compound  symmetry  system  theory  remark  surface energy σ [J/m^2]
CaIn (221)  No. 221  -  r²SCAN  perhaps lowered by a distortion  0.8
Gd2Co2Al  Immm  (001) surface  r²SCAN  -  1.1
Zr3AlO  Cmcm  (130) surface  r²SCAN  -  1.6
Li2Ta3N5  C2/m  (010) surface  r²SCAN  -  1.2
PbNiF6 (01-15)  No. 148  -  r2SCAN+U  -  0.6
LaCo4B  P6/mmm  (10-12) surface  r²SCAN  -  1.8
GeSi7 (100)  No. 215  -  r2SCAN+rVV10  -  1.7
As2Te2S (20-1)  No. 12  -  r2SCAN+rVV10  -  0.3